Compound; Symmetry; System; Theory; Remark; Result
β-silicon nitride; -; vacancy–silicon complex (V_{N}–Si_{N}), most stable geometry for each charge state; hybrid DFT (HSE06); "the supercell may bias an open shell's anisotropy; not checked against measurements"; "∂E^f/∂ε_biax, (001) plane, tensile ε > 0, q = +1, EF = VBM -409 meV/%; dE_f/dε for uniaxial stress ∥ [100] (ε > 0 in tension, q = +1, EF = E_VBM, min. over orientations) -176 meV/%; formation energy change per unit tensile strain under [100] uniaxial stress, highest value over orientations, q = +1, EF at the valence band maximum -87 meV/%"
cubic indium oxide; -; rhodium on the indium site (Rh_{In}), most stable geometry for each charge state; DD-r2SCAN; "the supercell may bias an open shell's anisotropy; not checked against measurements"; "lower bound over defect orientations of the formation energy change per unit tensile biaxial strain in the (001) plane, charge +2, Fermi level at VBM 16 meV/%; largest (most positive) strain derivative of the formation energy among defect orientations, (001) biaxial tension, charge state +2, Fermi level at the valence band maximum 65 meV/%; dE_f/dε for uniaxial stress ∥ [110] (ε > 0 in tension, q = +2, EF = E_VBM, min. over orientations) -3 meV/%; formation energy change per unit tensile strain under [110] uniaxial stress, highest value over orientations, q = +2, EF at the valence band maximum 47 meV/%"
rutile germanium dioxide; P4₂/mnm, tetragonal; ruthenium on the germanium site (Ru_{Ge}), most stable geometry for each charge state; DFT (r2SCAN); "the supercell may bias an open shell's anisotropy; not checked against measurements"; "rate of change of formation energy with (001) in-plane biaxial tensile strain at charge 0 -33 meV/%; strain coefficient of the formation energy for uniaxial stress along [100], tension positive, charge state q = 0 -9 meV/%"
CaF2; Fm-3m; vacancy of Ca next to a vacancy of F, in its lowest form at each charge; hybrid DFT (HSE06); "the supercell may bias an open shell's anisotropy; not checked against measurements"; "∂E^f/∂ε_biax, (001) plane, tensile ε > 0, q = -2, EF = VBM -147 meV/%; dE_f/dε for uniaxial stress ∥ [110] (ε > 0 in tension, q = -2, EF = E_VBM, min. over orientations) -41 meV/%; formation energy change per unit tensile strain under [110] uniaxial stress, highest value over orientations, q = -2, EF at the valence band maximum -35 meV/%"
α-alumina; R3̄c, rhombohedral; ruthenium at an interstitial site (Ruᵢ), most stable geometry for each charge state; DD-r2SCAN; "the supercell may bias an open shell's anisotropy; not checked against measurements"; "∂E^f/∂ε_biax, (001) plane, tensile ε > 0, q = +3, EF = VBM -12 meV/%; slope of defect formation energy vs. tensile strain, uniaxial stress along [100], charge +3, Fermi level at the valence band edge -4 meV/%"
monoclinic zirconia; P2₁/c, monoclinic; rhenium on the zirconium site (Re_{Zr}), most stable geometry for each charge state; DFT (r2SCAN); "the supercell may bias an open shell's anisotropy; not checked against measurements"; "∂E^f/∂ε_biax, (001) plane, tensile ε > 0, q = +2, EF = VBM 151 meV/%; slope of defect formation energy vs. tensile strain, uniaxial stress along [100], charge +2, Fermi level at the valence band edge 98 meV/%"
ordered Hf₀.₅Zr₀.₅O₂; Pc, monoclinic; carbon–aluminum complex (C_{O}–Al_{Hf}), ordered phase of the alloy, minimum-energy defect configuration at each q; DD-r2SCAN; "the supercell may bias an open shell's anisotropy; not checked against measurements"; "rate of change of formation energy with (001) in-plane biaxial tensile strain at charge 0 -7 meV/%; strain coefficient of the formation energy for uniaxial stress along [100], tension positive, charge state q = 0 34 meV/%"
monoclinic hafnium oxide; P2₁/c, monoclinic; nitrogen–titanium complex (Nᵢ–Ti_{Hf}), most stable geometry for each charge state; DD-r2SCAN; "the supercell may bias an open shell's anisotropy; not checked against measurements"; "∂E^f/∂ε_biax, (001) plane, tensile ε > 0, q = +2, EF = VBM -17 meV/%; slope of defect formation energy vs. tensile strain, uniaxial stress along [100], charge +2, Fermi level at the valence band edge 41 meV/%"
alpha-quartz silica; P3₂21, trigonal; palladium on the silicon site (Pd_{Si}), most stable geometry for each charge state; hybrid DFT (HSE06); "the supercell may bias an open shell's anisotropy; not checked against measurements"; "∂E^f/∂ε_biax, (001) plane, tensile ε > 0, q = +1, EF = VBM 70 meV/%; dE_f/dε for uniaxial stress ∥ [100] (ε > 0 in tension, q = +1, EF = E_VBM, min. over orientations) -1 meV/%; formation energy change per unit tensile strain under [100] uniaxial stress, highest value over orientations, q = +1, EF at the valence band maximum 52 meV/%"
IGZO (InGaZnO₄); P2/m, monoclinic; zinc–gallium complex (Zn_{Ga}–Ga_{Zn}), no cation disorder, lowest-energy defect geometry at each charge; DD-r2SCAN; "the supercell may bias an open shell's anisotropy; not checked against measurements"; "∂E^f/∂ε_biax, (001) plane, tensile ε > 0, q = +1, EF = VBM 69 meV/%; slope of defect formation energy vs. tensile strain, uniaxial stress along [100], charge +1, Fermi level at the valence band edge 13 meV/%"
magnesium oxide (MgO); -; osmium on the magnesium site (Os_{Mg}), most stable geometry for each charge state; DFT (r2SCAN); "the supercell may bias an open shell's anisotropy; not checked against measurements"; "lower bound over defect orientations of the formation energy change per unit tensile biaxial strain in the (001) plane, charge +1, Fermi level at VBM -48 meV/%; largest (most positive) strain derivative of the formation energy among defect orientations, (001) biaxial tension, charge state +1, Fermi level at the valence band maximum -23 meV/%; dE_f/dε for uniaxial stress ∥ [110] (ε > 0 in tension, q = +1, EF = E_VBM, min. over orientations) -23 meV/%; formation energy change per unit tensile strain under [110] uniaxial stress, highest value over orientations, q = +1, EF at the valence band maximum -11 meV/%"
ZrSiO4; I41/amd; vacancy of O next to a vacancy of O, in its lowest form at each charge; hybrid DFT (HSE06); "the supercell may bias an open shell's anisotropy; not checked against measurements"; "∂E^f/∂ε_biax, (001) plane, tensile ε > 0, q = +1, EF = VBM -12 meV/%; dE_f/dε for uniaxial stress ∥ [100] (ε > 0 in tension, q = +1, EF = E_VBM, min. over orientations) -36 meV/%; formation energy change per unit tensile strain under [100] uniaxial stress, highest value over orientations, q = +1, EF at the valence band maximum 24 meV/%"
rhombohedral lanthanum aluminate; -; lanthanum vacancy (V_{La}), most stable geometry for each charge state; DD-r2SCAN; "rough, as the host's stress is far from linear; the supercell may bias an open shell's anisotropy; not checked against measurements"; "∂E^f/∂ε_biax, (001) plane, tensile ε > 0, q = -2, EF = VBM 56 meV/%; dE_f/dε for uniaxial stress ∥ [100] (ε > 0 in tension, q = -2, EF = E_VBM, min. over orientations) -62 meV/%; formation energy change per unit tensile strain under [100] uniaxial stress, highest value over orientations, q = -2, EF at the valence band maximum 51 meV/%"
anatase TiO2; I41/amd; Mg on Ti's site next to N on O's site, in its lowest form at each charge; DD-r2SCAN; "the supercell may bias an open shell's anisotropy; not checked against measurements"; "rate of change of formation energy with (001) in-plane biaxial tensile strain at charge 0 -139 meV/%; dE_f/dε for uniaxial stress ∥ [100] (ε > 0 in tension, q = 0, min. over orientations) -117 meV/%; dE_f/dε for uniaxial stress ∥ [100] (ε > 0 in tension, q = 0, max. over orientations) 6 meV/%"
hexagonal lanthanum oxide; -; fluorine–aluminum complex (F_{O}–Al_{La}), most stable geometry for each charge state; DD-r2SCAN; "the supercell may bias an open shell's anisotropy; unreliable, as a carrier is only weakly bound; not checked against measurements"; "rate of change of formation energy with (001) in-plane biaxial tensile strain at charge 0 167 meV/%; dE_f/dε for uniaxial stress ∥ [100] (ε > 0 in tension, q = 0, min. over orientations) 7 meV/%; dE_f/dε for uniaxial stress ∥ [100] (ε > 0 in tension, q = 0, max. over orientations) 55 meV/%"
β-gallium oxide; -; lithium–lithium complex (Li_{Ga}–Li_{Ga}), most stable geometry for each charge state; hybrid DFT (HSE06); "the supercell may bias an open shell's anisotropy; not checked against measurements"; "∂E^f/∂ε_biax, (001) plane, tensile ε > 0, q = -1, EF = VBM -224 meV/%; slope of defect formation energy vs. tensile strain, uniaxial stress along [100], charge -1, Fermi level at the valence band edge -154 meV/%"
rutile SnO2; P42/mnm; Ga on Sn's site next to a vacancy of O, in its lowest form at each charge; DD-r2SCAN; "the supercell may bias an open shell's anisotropy; not checked against measurements"; "∂E^f/∂ε_biax, (001) plane, tensile ε > 0, q = +2, EF = VBM 58 meV/%; dE_f/dε for uniaxial stress ∥ [100] (ε > 0 in tension, q = +2, EF = E_VBM, min. over orientations) 9 meV/%; formation energy change per unit tensile strain under [100] uniaxial stress, highest value over orientations, q = +2, EF at the valence band maximum 14 meV/%"
hafnium silicate (HfSiO₄); I4₁/amd, tetragonal; vacancy–boron complex (V_{O}–B_{Si}), most stable geometry for each charge state; HSEsol; "the supercell may bias an open shell's anisotropy; not checked against measurements"; "∂E^f/∂ε_biax, (001) plane, tensile ε > 0, q = +2, EF = VBM 14 meV/%; dE_f/dε for uniaxial stress ∥ [100] (ε > 0 in tension, q = +2, EF = E_VBM, min. over orientations) -62 meV/%; formation energy change per unit tensile strain under [100] uniaxial stress, highest value over orientations, q = +2, EF at the valence band maximum 76 meV/%"